Compound	Symmetry	System	Theory	Remark	Result
non-crystalline InGaZnO4	-	O atom (bonded to 1 In and 2 Ga; 3.15 Å from the defect) at an O vacancy (charge 0; the missing O was bonded to 2 Ga and 1 Zn; nearest metals Ga at 1.6 Å, Ga at 1.6 Å, Zn at 2.0 Å, Zn at 3.8 Å and In at 3.8 Å)	DFT-r2SCAN	not checked against measurements; a learned potential made the glass; with the core hole its sign may differ	initial-state O 1s core-level binding energy shift relative to the O average in the defect-free film 0.45 eV; defect-induced initial-state shift in the O 1s binding energy of the same atom 0.10 eV
clean (0001) facet of Ru	-	reaction [C6H13S]* + RuO4 → [C6H13S]ORuO3* at a full inhibitor layer of hexanethiol (bound by HexSH → C6H13S* + ½ H2; 5.7 per nm²), 1.57 nm² supercell, gas pressure 10 Pa	transition-state theory on optB88-vdW//r²SCAN+rVV10	not checked against measurements; each molecule is taken to wait as the bound ion; from a constrained structure, not a true saddle; the top may be a constrained point on the way into the layer; with estimated vibrations	log10 of the reverse rate constant in s⁻¹ at 250 °C 1.4; log10 of the fraction of impinging molecules that react at 250 °C -4.5
the reaction (CH3)2NNH2* → CH3N(CH2)NH2* + H* on Cu(111)	-	-	RPBE//rev-vdW-DF2	the reactant is unbound in this method, so this means little	activation barrier relative to the adsorbed reactant 1.17 eV
gaseous NH2I	-	name: iodoamine	CCSD(T)//ωB97X-D3(BJ)	not checked against measurements	adiabatic ionization energy (AIE) 8.96 eV; vertical first electron affinity 0.07 eV; adiabatic electron affinity (optimised anion fragmented but still loosely held together) 1.48 eV; VDE of the anion (dissociated into weakly bound fragments) 3.32 eV
glassy SiO2	-	reaction Si-O + HF → Si-F + H-O of one molecule with one Si-O bond, state: pre-reaction complex, site: one bond selected for low TS energy, length: 1.63 Å, attacked Si neighbours: 4 O, leaving O neighbours: 2 Si, bond angle at leaving O: 125°	r²SCAN+rVV10	a learned potential made the glass	net charge on the attacked Si by Bader partitioning 3.25 e; net Bader charge on the departing O -1.62 e; AIM charge on the fluorine atom from the reactant molecule -0.79 e; transferred-H Bader charge 0.76 e
gas-phase dissociative ionization e⁻ + SiHMeCl → SiHCl⁺ + CH3 + 2 e⁻	-	-	B2GP-PLYP-D3(BJ)//ωB97X-D3(BJ)	not checked against measurements	Eth (thermochemical, 0 K) 11.48 eV
Σ33 (714)[11-2] CSL symmetric tilt grain boundary in Ir (fcc)	-	-	RPBE	the same calculation in r2SCAN missed its lab check	GBE (grain boundary energy) 1.731 J/m²
Si(100)-(2×1):Br with one Br per dimer Si atom	-	one impact of a neutral 25 eV Ar atom, incident along the normal, aimed at a point 0.1 Å from the highest atom, which is Br, on a line that passes 0.10 Å from Br 2.1 Å above the top and 0.70 Å from Si at the top, slab at 0 K, at the moment of the greatest force on the projectile	DFT-r2SCAN	not checked against measurements; one trajectory, not a mean	potential energy with respect to the substrate at rest and the projectile at infinite separation 17.85 eV
tetragonal vanadium trialuminide	I4/mmm	Al-rich by 0.2 at.%, D0_22 phase	PBEsol + transition-state theory with r²SCAN vibrations	the same calculation in r2SCAN missed its lab check on diffusion in compounds; a lower path may exist	Ea of Al net-transport diffusivity (not tracer) at 300 °C, ∥ c 3.35 eV; log₁₀(Dc / cm² s⁻¹) for net Al transport at 100 °C (non-tracer) -44.9; log₁₀(Dc / cm² s⁻¹) for net Al transport at 300 °C (non-tracer) -29.1; log₁₀(Dc / cm² s⁻¹) for net Al transport at 400 °C (non-tracer) -24.7
Mn single atom + V_Se(top) in free-standing 1H-MoSe2 monolayer	-	at its adsorption site for approach from above	r²SCAN+rVV10	this method missed its lab check	height above the mid-plane of the sheet 1.85 Å
an extra K atom in amorphous W2N	-	relaxed from the largest voids, mean over sites	DFT-r2SCAN	this method missed its lab check; a learned potential made the glass; single hops understate the barrier to diffusion	Em of the easiest single hop 3.77 eV; solution energy at the transition state of the lowest-barrier hop (bulk K reference) 5.15 eV
TiRuSi	Pnma	r2SCAN structure, axes b < a < c	r²SCAN+SOC	-	ρλ along the a axis at constant λ 81.3 ×10⁻¹⁶ Ω m²; resistivity–mean free path product for transport along b, constant-λ approximation 55.3 ×10⁻¹⁶ Ω m²; product of bulk resistivity and electron mean free path for current along c, with constant mean free path 56.0 ×10⁻¹⁶ Ω m²; ratio λ/⟨σ⟩ of mean free path to direction-averaged conductivity (constant λ) 62.2 ×10⁻¹⁶ Ω m²
gaseous InH2(tBu)	-	name: (tert-butyl)dihydridoindium	ωB97M-V//ωB97X-D3(BJ)	not checked against measurements	ionisation energy (vertical) 8.53 eV; adiabatic ionization energy (AIE) 7.53 eV; vertical first electron affinity 0.13 eV; adiabatic electron affinity (AEA) 0.57 eV; vertical detachment energy (VDE) of the anion 1.24 eV
Nb(110) bearing 0.8 terrace Cl per nm²	-	etch step *Nb + *Cl → NbCl(g) (the Nb is an adatom, and takes Cl from the terrace), lateral cell area of 1.23 nm²	rev-vdW-DF2//r²SCAN+rVV10	not checked against measurements; its electronic state is in doubt; the open-shell product is less sure; the saddle may be that of another motion	overall barrier including desorption (largest rise from any state to a later one) 6.03 eV
clean CoSi2(111) with the surface stacking sequence Si/Co/Si	-	surface Si atom (bonded to 3 Co and Si, and to Co of the adsorbate; 0.1 Å above the adsorbate-free surface's top heavy atom) beside reacted Co(CO)3(NO) (split into C2CoNO3 (on Co and Si) and CO (on Co)), at a coverage of 0.91/nm²	r²SCAN+rVV10	other products may be lower	minimum Si–Co bond length 2.22 Å; longest Si–Co bond length 2.32 Å; Si–Si bond length 2.55 Å; surface–adsorbate Si–Co bond length 2.55 Å
gaseous SiMe(NH2)3	-	name: triamino(methyl)silane	ωB97M-V//ωB97X-D3(BJ)	not checked against measurements	ionisation energy (vertical) 9.14 eV; adiabatic ionization energy (AIE) 8.48 eV
amorphous multicomponent oxide with In, Ga and Zn cations in a mole ratio of 3:1:1	-	In atom (with a share of the trapped electrons; neighbours O at 2.01, 2.15, 2.17 and 2.36 Å; nearest metal Ga at 2.63 Å; 1.63 Å from the defect) at an O vacancy holding one H (charge -1; as H on metal; the missing O was bonded to 2 In and 2 Zn; nearest metals Ga at 1.6 Å, In at 1.6 Å, Zn at 2.1 Å, Ga at 3.2 Å and Zn at 3.4 Å)	DFT-r2SCAN	a learned potential made the glass; it may ionize in a larger cell; metals trap two of the electrons, and in HSE06 such forms are almost never as stable as charge +1	gain ΔNs in sphere-integrated s-state occupation, referenced to the same atom in the defect-free system 0.09
unimolecular decomposition of the free MoF5(NCO) cation to F + MoF4(NCO)⁺	-	-	ωB97M-V//ωB97X-D3(BJ)	not checked against measurements	0 K dissociation energy 1.75 eV
layered hexagonal AlN doped with 16.7 cat% Lu, held flat	-	epitaxially strained to the (0001) plane of the wurtzite phase at +3% biaxial strain, single Al40Lu8N48 SQS	DFT-PBEsol	not checked against measurements	lattice parameter a 3.311 Å; c 4.402 Å
Al–Fe pair (neutral atoms, isolated)	-	lowest-energy state found, with respect to the isolated atoms	scalar-relativistic MP2	not checked against measurements	two-body interaction energy at 0.45 Å separation 926.1 eV; two-body interaction energy at 0.5 Å separation 682.3 eV; two-body interaction energy at 0.6 Å separation 396.1 eV; two-body interaction energy at 0.7 Å separation 245.4 eV; two-body interaction energy at 0.8 Å separation 151.1 eV; two-body interaction energy at 0.9 Å separation 90.74 eV
complexation reaction [MoCl4(H2O)2] + Cl⁻ ⇌ [MoCl5(H2O)]⁻ + H2O in aqueous solution	-	-	r²SCAN-D4/SMD//B3LYP-D4 with no outer waters	the same calculation in ωB97M-V/SMD missed its lab check; the method's mean absolute error on like measurements is 8.8 log units	lg K for complex formation at 25 °C 8.0
non-crystalline Ga-Zn oxide of metal composition Ga:Zn = 2:1	-	O atom (neighbours Ga at 1.79 Å (which has 4 O), Ga at 1.98 Å (5 O), Ga at 1.98 Å (5 O); 2.69 Å from the defect) at interstitial H (charge -1; as H on metal; nearest metals Ga at 1.7 Å, Ga at 1.8 Å, Ga at 3.2 Å, Ga at 3.3 Å and Ga at 3.6 Å)	HSE06 ΔSCF on r²SCAN geometries	not checked against measurements; a learned potential made the glass; usually not the lowest form at this charge; includes a lasting rearrangement of the glass; without the cell's charged background, about 0.2 eV higher per unit of positive charge	EB(O 1s) − ⟨EB(O 1s, defect-free film)⟩ 0.08 eV
clean (001) surface of C54-type TiSi2	-	reaction Hf(NMe2)4 → C8H23HfN4* + H* (by C-H scission; Hf(NMe2)4 = tetrakis(dimethylamido)hafnium) at a full inhibitor layer of bis(dimethylamino)dimethylsilane (bound by SiMe2(NMe2)2 → SiC4H12N* + C2H6N*; 1.3 per nm²), 1.57 nm² supercell, gas pressure 10 Pa	transition-state theory on r²SCAN+rVV10	not checked against measurements; a product has no bond to the surface, and might desorb; assumes that the H is carried off; the slab has a lower form; with estimated vibrations	log10 of net reaction events per site per second at 150 °C, disregarding competing reactions -18.6; log10 of net reaction events per site per second at 250 °C, disregarding competing reactions -16.4; log10 of net reaction events per site per second at 350 °C, disregarding competing reactions -14.9
NO adsorbate on a clean RuAl(110) substrate	-	adsorbed without dissociation, 1.00/nm²	RPBE	the same calculation in r2SCAN+rVV10 missed its lab check; at best metastable, as a reacted form is lower in r2SCAN+rVV10	energy of adsorption, negative when adsorption is favorable -2.46 eV
gas-phase dissociative electron attachment e⁻ + InH3(py) → InH2(py)⁻ (as loosely held pieces) + H	-	py: pyridine	PBE0-D3(BJ)//ωB97X-D3(BJ)	not checked against measurements	Eth (thermochemical, 0 K) 2.00 eV
cassiterite (tin dioxide)	-	interstitial Ar atom (Ar(i))	DFT-HSE06	the carriers may be the host's own; a lower state may be missing; this method missed its lab check	highest stable charge state 2 e; q_min (lowest stable charge state) 0.00 e
antipolar orthorhombic Pbca ZrO2 with a strontium cation fraction of 3.12% and a compensating oxygen-vacancy concentration of 1.56% of O sites	-	polar-phase (001) in-plane lattice, ε∥ = -3%, this phase in its lowest-energy epitaxial orientation, single quasirandom Zr31SrO63 supercell	HSE06 on r²SCAN+rVV10 geometries	not checked against measurements	top of the occupied states relative to that of the polar orthorhombic Pca2_1 film, anion-aligned -0.17 eV; E_CBM − E_CBM(polar Pca21 film), aligned at the anions 0.03 eV
Ga dangling bond (backed by two As and one O) with added H near the interface of Al2O3 on Ga-terminated GaAs(001)	-	0.7 Å into GaAs from interface 1 (cation-terminated top (001) face of GaAs, in contact with Al2O3)	HISS	one site in one model; shallow levels aren't counted; a lower structure may be missing	stable charge from the valence band maximum to the conduction band minimum of GaAs 0.00 e
Re at the coincidence interface of Cu(111) with β-Si3N4(0001)	-	one solute atom per 0.50 nm², matched at 9:1 surface cells, rotated by 0°, Si3N4 strained by -0.3% and -0.3%	RPBE	not checked against measurements; an idealized interface, with no sites tried inside the Si3N4	segregation energy at the most stable site, relative to a substitutional site in bulk Cu (negative = favorable segregation) -0.50 eV
(001)-oriented Si with an otherwise Cl-saturated 2×1 surface reconstruction	-	reaction CH3* + H* → CH4(g) (recombinative desorption) at the two atoms of one dimer (Si-CH3 and Ge-H), periodic cell with a 2.36 nm² cross section	r²SCAN+rVV10	other bonds change too; the surface rearranged as it relaxed	zero-point correction to the activation barrier -0.08 eV; zero-point correction to the reaction energy (to the separated products) 0.01 eV
a free-standing (11-20) film of 7 cation layers cut from α (corundum, R-3c) Ga2O3	-	indexed on a 5.0 × 5.0 × 13.4 Å cell, bare	r²SCAN+rVV10	this method missed its lab check	percentage change from bulk in the separation of cation layers 1 and 2 (labelled from the surface inwards, mean of upper and lower faces) 3.4 %; percentage change from bulk in the separation of cation layers 2 and 3 (labelled from the surface inwards, mean of upper and lower faces) 0.2 %; percentage change from bulk in the separation of cation layers 3 and 4 (labelled from the surface inwards, mean of upper and lower faces) 0.0 %
an O vacancy holding two H in amorphous Ga-Zn oxide (Ga:Zn = 1:5)	-	7 sampled sites that can trap electrons, Fermi level at the conduction band minimum	HISS	a learned potential made the glass; not checked against measurements	proportion of sites with a stable charge of 0 71 %; proportion of sites with a stable charge of +2 29 %